DFT results

Task: estimate the ωB97X-D3(BJ) result for gaseous ReF2⁺ (quintet, cation of: rhenium difluoride).
Answer: Re(center)–F(ligand) distance 1.800 Å and bond angle ∠(F–Re–F) 128 deg